DFT results

- AuCdGaTe3 (Cm): DFT-HSE06 computed smallest direct gap 0.204 eV